According to DD-RSH-CAM, Ar(i) in MgAl2O4 spinel (remark: this charge state isn't settled) has a d_min(Ar–Mg), q = +2 of 2.46 Å, a d_min(Ar–Mg), q = 0 of 2.39 Å and a d_min(Ar–Al), q = -2 of 2.24 Å.